Computed values

DFT-r2SCAN gives tetragonal Ti$_3$B$_2$ [P4/mbm, no. 127] (lattice fixed to that of V$_3$B$_2$) a resistivity from phonons at 300 K (in the basal plane) of 33.72 μΩ cm, a resistivity from phonons at 300 K (along c) of 37.85 μΩ cm, an electron-phonon coupling constant λ of 0.719 and an electrons' mean free path at 300 K of 2.454 nm.
DFT-PBEsol predicts that Zr2InC [R3m] (on the lattice of Nb2InC) has a resistivity from phonons at 300 K (in the basal plane) of 9.815 μΩ cm, a resistivity from phonons at 300 K (along c) of 56.63 μΩ cm, an electron-phonon coupling constant λ of 0.167 and an electrons' mean free path at 300 K of 14.50 nm.
DFT-PBEsol predicts that Hf2AlO [P63/mmc] (on the lattice of Ti2AlO) has a resistivity from phonons at 300 K (in the basal plane) of 35.64 μΩ cm, a resistivity from phonons at 300 K (along c) of 53.73 μΩ cm, an electron-phonon coupling constant λ of 0.450 and an electrons' mean free path at 300 K of 4.401 nm.